First-principles data

* Nb2CuCS2 (P3m1), (11-20) surface, slab thickness = 5.0 Å: HSEsol calculated E_gap 0.00 eV